When B20 CoSi (P213) (-3% biaxial strain in the (001) plane) is calculated with GGA-PBEsol, the average volume per atom is 10.2 A^3/atom.